[r²SCAN] Ta substituting for Al at the Σ5 (310)[001] symmetric tilt grain boundary in CsCl-type NiAl, substituting on the most compressed Al site, one solute atom per 0.78 nm² (remark: not checked against measurements): segregation energy E_seg (zero: solute substituting in bulk NiAl, negative: bound) = -0.24 eV